Calculated properties

formula, case, theory, remark, result
Cu(hfac)2 adsorbed on Al-terminated θ-CuAl2(001) precovered with 10.9 H per nm², "1.83 nm² cell, hfac: hexafluoroacetylacetonate", RPBE//rev-vdW-DF2, "the same calculation in rev-vdW-DF2 missed its lab check on clean surfaces; the surface itself rearranges; the layer rearranges into a higher form than its reference, and a lower one may exist; it may split as it lands", E_ads (negative if bound) -1.01 eV; shift in adsorption energy vs. the clean surface (positive if weaker) 2.27 eV
"PH3 adsorbed on GaN(0001), with H on three in four of the top Ga atoms", "coverage 0.95 per nm², intact", HSE06-D3//r²SCAN+rVV10, not checked against measurements; the slab has an unscreened polarization field, adsorption energy E_ads (negative = exothermic) -1.46 eV
SiH3OC(CH3)(CHC(CH3)(O)) adsorbed on Ir(100), -, rev-vdW-DF2, "this method missed its lab check; a lower, chelated state may have been missed", E_ads (negative if bound) -2.09 eV; formation energy w.r.t. CH4(g) + H2O(g) + SiH4(g) + H2(g) 3.06 eV
"Al(CH3)2Cl adsorbed on the Cl-precovered (5.9 nm⁻²), Al/Rh-terminated RhAl(110) surface", surface cell area 1.01 nm², optB88-vdW//rev-vdW-DF2, "the same calculation in rev-vdW-DF2 missed its lab check on clean surfaces; the layer rearranges into a higher form than its reference, and a lower one may exist; an adsorbed state may be short-lived", E_ads (negative if bound) -0.97 eV; shift in adsorption energy vs. the clean surface (positive if weaker) 0.59 eV